Calculated properties

[DFT (r2SCAN)] B segregant at the Ta-terminated Cu(111)/WC-type TaN(0001) coincidence interface, areal solute density 1/0.66 nm⁻², commensurate 4:3 surface cells, θ = 30°, ε(TaN) = -0.6%, -0.6% (remark: not checked against measurements; an idealized interface, with no sites tried inside the TaN; the host has moments that may be an artifact; the conductor would break within itself first): ΔEFS of an interstitial solute, bulk Cu site to TaN fracture surface (negative if bound) = -1.65 eV
[DFT (r2SCAN)] trinickel silicide in Pm3̄m, vacancy-mediated Cu diffusion, on the Ni sublattice, in a pair with one Ni vacancy (remark: not checked against measurements; an upper bound; activation energies built on it missed their lab check): migration energy for three-dimensional diffusion = 1.14 eV, highest transition-state energy among the impurity hops, referenced to the ground-state impurity–vacancy complex = 0.83 eV